Calculations on Zr12In3Al (P4/mmm) with r2SCAN yield an average QTAIM charge of Zr of 0.48 e, an average QTAIM charge of In of -1.48 e and an average QTAIM charge of Al of -1.27 e.
With r2SCAN, we obtain for Fe₂Ga₃La₃ (C2/m) an average QTAIM charge of La of 1.23 e, an average QTAIM charge of Fe of -0.50 e and an average QTAIM charge of Ga of -0.90 e.
Calculations on Ga₃V (I4/mmm) with r2SCAN yield an average QTAIM charge of V of 0.77 e and an average QTAIM charge of Ga of -0.26 e.
With r2SCAN, we obtain for Cu₃NiRh (Cc) an average QTAIM charge of Ni of 0.05 e, an average QTAIM charge of Rh of -0.28 e and an average QTAIM charge of Cu of 0.08 e.
With r2SCAN, we obtain for Fr₂H₄Hg (Pnma) an average QTAIM charge of Fr of 0.80 e, an average QTAIM charge of Hg of 0.06 e and an average QTAIM charge of H of -0.42 e.
Calculations on Fe₅GaHf₆ (Immm) with r2SCAN yield an average QTAIM charge of Hf of 1.25 e, an average QTAIM charge of Fe of -1.26 e and an average QTAIM charge of Ga of -1.17 e.
Calculations on CMo₂Si₂Sr (P4/mmm) with r2SCAN yield an average QTAIM charge of Sr of 1.36 e, an average QTAIM charge of Mo of 0.66 e, an average QTAIM charge of Si of -0.62 e and an average QTAIM charge of C of -1.44 e.
Calculations on Ir₃La₂NiSb₄ (P4̄m2) with r2SCAN yield an average QTAIM charge of La of 1.61 e, an average QTAIM charge of Ni of -0.23 e, an average QTAIM charge of Ir of -1.26 e and an average QTAIM charge of Sb of 0.20 e.